r2SCAN+rVV10 predicts that a Mg atom (in C5H5Mg; bonded to 5 C, and to 2 Cl of the surface) of reacted MgCp2 (turned into C10H10ClMg (with Cl from the slab, on Cl and Si)) on Si0.5Ge0.5(100)-2×1 with 1 ML of Cl (one on every dimer atom) (adsorption density 0.82 nm⁻²) (remark: one random arrangement of the alloy; other products may be lower) has a minimum bond distance r_min(Mg–C) of 2.34 angstrom, a longest Mg–C bond of 2.35 angstrom, a distance from Mg to the nearest surface Cl atom of 2.29 angstrom, a max. Mg-Cl bond length (adsorbate-substrate) of 2.58 angstrom and a vertical distance above the highest heavy atom of the adsorbate-free surface of 1.8 angstrom.